Simulation summary

monoclinic TiAu2Sr2Se5 (C2/m, no. 12) | SevenNet-l3i5 (machine-learned potential) | Voigt–Reuss–Hill shear modulus 19.99 GPa | isotropic Young's modulus in the Voigt–Reuss–Hill (VRH) scheme 53.33 GPa | ν (Hill average) 0.334 | longitudinal wave speed cL in a polycrystal 3.433 km s⁻¹ | polycrystalline transverse sound velocity 1.714 km s⁻¹ | Debye temperature ΘD from the average sound velocity 196.6 K
rhombohedral Be3Cd4S6Se (R3m, no. 160) | r2SCAN meta-GGA | electron band mass 0.26 m0
monoclinic potassium pentaselenide (K2Se5) (C2/m, no. 12), at 1 GPa | MACE-MPA-0 (machine-learned potential) | atomic volume 29.3 A^3/atom
rhombohedral Al3GaP3As (R3m, no. 160), on the lattice of GaAl3P3Sb | MACE-MPA-0 (machine-learned potential) | elastic stiffness constant C44 38.29 GPa | ν (Hill average) 0.247 | longitudinal wave speed cL in a polycrystal 6.622 km s⁻¹ | polycrystalline transverse sound velocity 3.838 km s⁻¹ | Debye temperature ΘD from the average sound velocity 448.0 K
YRh2Al2 (I4/mmm) | GGA-PBEsol | elastic stiffness constant C33 179.3 GPa | elastic stiffness constant C44 31.84 GPa | ν (Hill average) 0.402 | longitudinal wave speed cL in a polycrystal 5.021 km s⁻¹ | polycrystalline transverse sound velocity 2.031 km s⁻¹ | Debye temperature ΘD from the average sound velocity 264.3 K
CaMgAuSi2 (I-4m2) | MACE-MPA-0 (machine-learned potential) | atomic volume 19.4 A^3/atom
monoclinic Cd3BeSeTe3 (Cm, no. 8) | HISS | calculated energy gap 1.97 eV
tetragonal TiErSi (P4/nmm, no. 129), +2.4% biaxial strain in the (110) plane, other dimensions held | GGA-PBEsol (remark: doubtful: the cells may be in different spin or electronic states, so their differences needn't come from the stated change) | net spin moment 0.93 Bohr magnetons per atom